- tetragonal BiInNi2Ti2 in I-42d: HSE06 computed band gap E_g 0.5 eV
- trigonal Pt2Sn3S8Se2 in P3m1: r2SCAN+rVV10+SOC orientationally averaged effective hole mass (harmonic average) 1.781 m0